Simulation summary

Calculations on the band of the Si-Si stretch of SiH3 bonded to Si (one mode per cell) at the reacting site after the step Si2H6(g) → Si2H5* + H* (at the two atoms of one dimer (bare Si and bare C)) on pristine Si(001)(2×1) (2.4 nm² surface cell) with DFT (PBEsol) (remark: the product may have lower forms) yield an average interatomic distance in the bonds that stretch of 2.364 Å. With HSE06-D3//r2SCAN+rVV10, we obtain for acetic acid adsorbed on Ge(100)-(2×1), with one Cl on each dimer atom (adsorbed as the whole molecule, 0.78 per square nanometre) (remark: not checked against measurements) an adsorption energy, defined as E(adsorbate/surface) − E(surface) − E(free adsorbate) of -0.45 eV. With PW6B95-D3(BJ)//ωB97X-D3(BJ) (ωB97X-V for some structures), we obtain for the gas-phase oxidative addition MoCp(CO)(NO) + CH4 → MoH(CH3)Cp(CO)(NO) (remark: the same calculation in ωB97M-V missed its lab check on transition metals' reaction enthalpies) a ΔHr(T = 298 K) of -25.0 kJ/mol. With optB88-vdW//rev-vdW-DF2, we obtain for Al–Cl bond cleavage (Al(N(CH3)2)2Cl* → Al(N(CH3)2)2* + Cl*) on the Al/Rh termination of RhAl(110) (remark: the same calculation in rev-vdW-DF2 missed its lab check) an activation barrier relative to the adsorbed reactant of 0.61 eV and a transition-state energy relative to the gas-phase reactant of -2.29 eV. Calculations on the reaction MoCl5 → MoCl5* (between the inhibitors) at a full inhibitor layer of butylphosphonic acid (bound by BuPO3H2 → PC4H10O3* + H*; 3.8 per nm²) on bare C54 TiSi2(001) surface (surface cell area 1.57 nm²) with optB88-vdW//r2SCAN+rVV10 (remark: not checked against measurements; the slab has a lower form) yield an E(adsorbed products) − E(separated reactants) of -1.69 eV. Calculations on wurtzite AlN with Ti on 2.08% of the cation sites and C on 2.08% of the anion sites (stress-free, one quasi-random Al47TiCN47 cell, single domain) with hybrid DFT (HSE06) (remark: not checked against measurements) yield a second-order elastic constant C11 of 402 GPa, a second-order elastic constant C12 of 142 GPa, a second-order elastic constant C13 of 111 GPa, a second-order elastic constant C33 of 370 GPa and a second-order elastic constant C44 of 121 GPa. Calculations on gaseous Zr(NH2)⁻ (triplet, anion of: amidozirconium) with ωB97X-D3(BJ) yield a Hirshfeld charge q(Zr) of -0.66 e, an amido ligand charge (Hirshfeld) of -0.34 e, a Zr Hirshfeld spin population of 1.96 and a Hirshfeld spin on NH2 of 0.04. Calculations on monolayer SnTe in the SnS structure (+1% equibiaxial strain, relaxation seeded with a polar structure) with DFT (r2SCAN) (remark: not checked against measurements) yield a VBM energy with the top-side vacuum level set to zero of -4.434 eV and an E_CBM w.r.t. the vacuum above the top surface of -3.325 eV. Calculations on the reaction [C2F3O2]* + Hf(NMe2)4 → NMe2* + [C2F3O2]Hf(NMe2)3 (Hf(NMe2)4 = tetrakis(dimethylamido)hafnium) at a full inhibitor layer of CF3COOH (bound by CF3COOH + OH* → C2O2F3* + H2O; 3.4 per nm²) on a-SiO2 slab with 4.1 surface OH per nm² (surface cell area 1.45 nm²) with optB88-vdW//r2SCAN+rVV10 (remark: not checked against measurements; one patch of a glass that a learned potential made; the by-product is still bonded; the slab has a lower form) yield a ΔE_rxn from separated reactants to the byproduct-bound intermediate of -1.30 eV. Calculations on off-center C on the Ni site in Ni2Si (Pnma) (4c nickel site, first neighbor a silicon atom 2.29 Å away) with DFT (PBEsol) (remark: not checked against measurements) yield a formation energy relative to the most stable C site in the extreme Ni-rich limit, where a native defect has zero formation energy of 1.78 eV, a formation energy relative to the most stable C site in the extreme Si-rich limit, where a native defect has zero formation energy of 0.00 eV and a formation energy above that of the most favorable C site, for chemical potentials at the middle of their allowed range of 0.30 eV. With ωB97M-V//ωB97X-D3(BJ), we obtain for the formation of the Bi(NH2)⁺/NH2⁻ ion pair in electron collisions with free Bi(NH2)2 molecules (remark: not checked against measurements) a thermochemical onset at 0 K of 8.63 eV. With HSE06-D3(BJ)//r2SCAN+rVV10, we obtain for the reaction O-H* + Hf(NMe2)4 → O-Hf(NMe2)3* + HNMe2 (Hf(NMe2)4 = tetrakis(dimethylamido)hafnium) at a full inhibitor layer of 1,2,4-triazole (bound by triazole + OH* → C2H2N3* + H2O; 4.2 per nm²) on amorphous HfO2 with 6.7 OH per nm² (1.19 nm² cell) (remark: not checked against measurements; one patch of a glass that a learned potential made) a transition-state energy relative to the separated reactants of 0.08 eV, an activation barrier from the adsorbed state of 1.39 eV and a ΔETS, inhibited minus uninhibited surface, each at its best site of 2.13 eV.